DFT results

When gas-phase dissociative attachment (e + BH2(OH2) → H2O + BH2⁻) is calculated with ωB97M-V//ωB97X-D3(BJ) (remark: not checked against measurements; a ground state's spin is unsure; the neutral has a lower form), the thermochemical threshold energy at 0 K is 0.31 eV.

When gaseous TiH2Cl2⁻ (doublet, anion of: dichlorodihydridotitanium) is calculated with ωB97X-D3(BJ), the Ti-H distance (center to ligand) is 1.754 Å, the Ti-Cl distance (center to ligand) is 2.304 Å, the Cl-Ti-Cl angle is 125 degrees, the smallest Cl-Ti-H angle is 105 degrees, the largest Cl-Ti-H angle is 106 degrees and the H-Ti-H angle is 109 degrees.

When the reaction [CHO2]* + HfCl4 → Cl* + [CHO2]HfCl3 at a full inhibitor layer of HCOOH (bound by HCOOH + OH* → CHO2* + H2O; 4.1 per nm²) on amorphous SiO2 with 4.1 OH per nm² (1.45 nm² cell, gas at 10 Pa) is calculated with transition-state theory on rev-vdW-DF2//r2SCAN+rVV10 (remark: not checked against measurements; one patch of a glass that a learned potential made; the slab has a lower form; with estimated vibrations), the Arrhenius activation energy of desorption of the gaseous product (250 °C) is 0.79 eV and the log10 of the rate constant of desorption of the gaseous product in s⁻¹ (250 °C) is 11.4.

We ran LDA on lanthanum–aluminum co-doped tetragonal HfO2 (P42/nmc), on 3.12% and 3.12% of cation sites respectively, with 1.56% of O sites vacant as compensation (no applied stress, one SQS realization with cell contents Hf30LaAlO63) (remark: the same calculation in r2SCAN+rVV10 missed its lab check; the tetragonal cell is distorted, and is tetragonal only on average) and found that its energy relative to the polar Pca21 phase is 2.0 meV per formula unit.

When the reaction SiH2Cl2(g) + H* → SiHCl2* + H2(g) (exchange with a surface group; the two bonds swap partners) at a surface Ge atom on hydrogen-covered germanium (001) 2×1 surface (2.56 nm² surface cell) is calculated with transition-state theory on RPBE//r2SCAN+rVV10 (remark: not checked against measurements; a lower path may exist), the log10 of the rate of crossing the barrier in s⁻¹ (from the gas at 1 Torr, per free site, 300 °C) is -20.2, the log10 of the rate of crossing the barrier in s⁻¹ (from the gas at 1 Torr, per free site, 400 °C) is -16.9 and the log10 of the rate of crossing the barrier in s⁻¹ (from the gas at 1 Torr, per free site, 500 °C) is -14.4.

When gaseous ScCl3(PMe3) is calculated with PBE0-D3(BJ), the dipole moment is 5.98 D, the HOMO energy is -8.20 eV, the calculated HOMO-LUMO gap is 6.61 eV, the zero-point energy is 310.1 kJ/mol, the standard entropy at 298 K is 489 J/(mol K) and the harmonic wavenumber of the strongest infrared band is 446 cm-1.

When In- and Nb-codoped o-HfO2 (Pca2₁), In at 6.25% and Nb at 6.25% of the cation sublattice (at zero stress, single quasirandom Hf28In2Nb2O64 supercell without domain walls, tensor axes: 1 long axis, 3 along P (P = 0 in fluorite)) is calculated with PBEsol (remark: not checked against measurements), the elastic constant C44 is 88 GPa, the elastic constant C55 is 86 GPa and the elastic constant C66 is 126 GPa.

We ran r²SCAN on cubic NiAl [Pm-3m] (uniaxial strain εzz, z ⊥ (100), εxx = εyy = εxy = 0) (remark: run without spin, though a magnetic state lies lower at the highest stress; past the first instability in r2SCAN) and found that its distance between the Ni-Ni neighbours that the load stretches most (at 39% tensile strain) is 3.976 Å, its distance between the Ni-Ni neighbours that the load stretches most (at 42% tensile strain) is 4.062 Å, its distance between the Ni-Ni neighbours that the load stretches most (at 45% tensile strain) is 4.148 Å, its distance between the Ni-Ni neighbours that the load stretches most (at 48% tensile strain) is 4.233 Å, its distance between the Ni-Ni neighbours that the load stretches most (at 51% tensile strain) is 4.319 Å and its distance between the Ni-Ni neighbours that the load stretches most (at 54% tensile strain) is 4.405 Å.

We ran HSE06 on V_O near the SiO2/GaN(1-100) interface (at a depth of 4.3 Å in amorphous SiO2 from interface 2, 2-fold coordinated by Si) (remark: one site in one model; a metastable level; not converged with the cell's size; this method missed its lab check) and found that its transition level above valence band of GaN (+2/+1) is 2.79 eV, its transition level below conduction band of GaN (+2/+1) is 0.42 eV, its transition level above valence band of amorphous SiO2 (+2/+1) is 3.93 eV and its transition level below conduction band of amorphous SiO2 (+2/+1) is 3.55 eV.

When HI adsorbed on the bare (0001) facet of Co (undissociated, 1.19 molecules/nm²) is calculated with rev-vdW-DF2 (remark: at best metastable, as a reacted form is lower in r2SCAN+rVV10), the shortest bond from adsorbate I to surface Co is 2.66 Å.

We ran harmonic transition-state theory on RPBE//rev-vdW-DF2 on the elementary step CCCC* → 2C2* on CoAl(110) (Al/Co-terminated) and found that its log10 of the forward rate constant in s⁻¹ (200 °C) is -4.0, its log10 of the forward rate constant in s⁻¹ (300 °C) is -1.0 and its log10 of the forward rate constant in s⁻¹ (400 °C) is 1.1.

We ran r2SCAN+rVV10 on the band of the N-H stretch of NH bonded to two Si (the lower in wavenumber of 2 such; one mode per cell) at the reacting site after the step N-H* + Hf(OMe)4 → N-Hf(OMe)3* + MeOH on β-Si3N4(0001) with 6.0 NH2 and 6.0 NH per nm² (1.5 nm² cell) (remark: such values missed their lab check in r2SCAN+rVV10; the product may have lower forms) and found that its harmonic wavenumber is 3468 cm-1, its anharmonic wavenumber (Morse estimate) is 3303 cm-1 and its harmonic wavenumber with D in place of H is 2535 cm-1.

We ran harmonic transition-state theory on rev-vdW-DF2 on decomposition of adsorbed W(CH3)5 to adsorbed W(CH3)4 and adsorbed CH3 on the W(110) surface (remark: this method missed its lab check on barriers; no saddle, as the path falls straight to the products) and found that its log10 of the forward rate constant in s⁻¹ (200 °C) is 12.4, its log10 of the forward rate constant in s⁻¹ (300 °C) is 12.5, its log10 of the forward rate constant in s⁻¹ (400 °C) is 12.6 and its log10 of the backward rate constant in s⁻¹ (300 °C, per site at unit coverages) is 5.3.

When the gas-phase dissociative ionization e⁻ + APTES → CH3CH2OSi(CH2CH2)(OCH2CH3)2⁺ + CH2NH2 + 2 e⁻ (parent molecule: (3-aminopropyl)triethoxysilane) is calculated with PBE0-D3(BJ)//ωB97X-D3(BJ) (remark: not checked against measurements), the thermochemical threshold energy at 0 K is 9.64 eV.

When the point defect Si_i in tetragonal GeO2 is calculated with r2SCAN with HSE06 band edges (remark: a lower state may be missing; an unsure finite-size correction; the host's gap may be too narrow; the carriers probably lie mostly on the host's atoms), the transition level above valence band (+4/+2) is 2.71 eV and the transition level below conduction band (+4/+2) is 1.05 eV.

When AlI3 adsorbed on hydroxylated α-Al2O3(0001), with 15.3 bridging OH per nm² (coverage 0.73 per nm², intact) is calculated with r2SCAN+rVV10, the net Bader charge on the adsorbate is 0.20 e and the vacuum level shift on adsorption is 2.13 eV.

When an O atom (bonded to 2 Ga and 1 Zn at 1.82 to 2.00 Å) (the higher in coupling of 2 such) in amorphous In-Ga-Zn oxide (In:Ga:Zn = 1:3:2) (defect-free, quenched sample 1) is calculated with r²SCAN (remark: such values missed their lab check; a learned potential made the glass), the quadrupole coupling C_Q of ¹⁷O is 5.68 MHz and the field-gradient asymmetry η is 0.52.

When wurtzite AlN alloyed with Lu at 16.7% of the cation sites (ε = 0% (biaxial), (0001) film, Al40Lu8N48 SQS supercell, collective wurtzite-to-wurtzite inversion via the layered-hexagonal geometry) is calculated with r²SCAN (remark: not checked against measurements), the switching barrier is 386.7 meV per formula unit, the energy of the reversed state relative to the start, with the dopants left in place is 2.9 meV per formula unit and the spontaneous polarization (half the charge switched along c) is 121.8 μC/cm².

We ran r²SCAN on an O atom (bonded to 3 In and 1 Zn at 1.97 to 2.16 Å) in amorphous indium gallium zinc oxide with an atomic ratio of In:Ga:Zn = 4:1:1 (quenched, defect-free, sample ID 3) (remark: such values missed their lab check; a learned potential made the glass) and found that its quadrupole coupling C_Q of ¹⁷O is 2.06 MHz and its field-gradient asymmetry η is 0.89.

When the reaction MoH2Cl3(g) + e⁻ → MoH2Cl2⁻(g) + Cl(g) is calculated with B2GP-PLYP-D3(BJ)//ωB97X-D3(BJ) (remark: not checked against measurements), the thermochemical threshold energy at 0 K is 1.01 eV.

We ran r2SCAN+rVV10 on rev-vdW-DF2 geometries on an ordered monolayer of the carboxylic acid C13H10O2 (R-COOH → RCOO* + ½ H2, R = biphenyl-4-yl) on adsorbate-free Ru(0001) surface (areal density 4.54 nm⁻², 2-molecule supercell) (remark: not checked against measurements) and found that its reaction energy per molecule (from the uncoated surface and the gas, negative if favourable) is -2.21 eV and its work function of the uncoated surface is 5.16 eV.

We ran transition-state theory on RPBE//r2SCAN+rVV10 on the reaction PH3(g) → PH2* + H* (dissociative adsorption) at the two atoms of one dimer (bare Si and bare Si) on adsorbate-free Si(001)-(2×1) with one C atom immediately below the reaction site (2.36 nm² surface cell) (remark: r2SCAN+rVV10 missed its lab check on barriers; the adsorbed state is at another site) and found that its log10 of the rate constant of crossing the barrier in s⁻¹ (from the adsorbed state, 400 °C) is 7.5, its log10 of the rate constant of crossing the barrier in s⁻¹ (from the adsorbed state, 600 °C) is 8.6, its log10 of the rate constant of crossing the barrier in s⁻¹ (from the adsorbed state, 800 °C) is 9.2 and its log10 of the rate constant of crossing the barrier in s⁻¹ (from the adsorbed state, 1000 °C) is 9.7.

When Ta(CH3OH)(CH3O)N adsorbed on N-terminated ε-TaN(10-11) is calculated with optB88-vdW//rev-vdW-DF2 (remark: the same calculation in rev-vdW-DF2 missed its lab check), the formation energy (against Ta(s), CH4(g), H2O(g), NH3(g) and H2(g)) is -2.27 eV.

When ZrO2:Sm (Pca2₁, 12.5% cation-site substitution, 3.12% of O sites vacant for charge balance) (at zero stress, single quasirandom Zr28Sm4O62 supercell without domain walls, tensor axes: 1 long axis, 3 along P (P = 0 in fluorite)) is calculated with r2SCAN+rVV10 (remark: not checked against measurements; a more distorted form of the stress-free polar phase is lower), the piezoelectric constant e33 is -1.02 C/m², the piezoelectric constant e31 is 0.07 C/m², the piezoelectric constant e32 is -1.06 C/m², the piezoelectric constant e15 is 0.04 C/m² and the piezoelectric constant e24 is 0.86 C/m².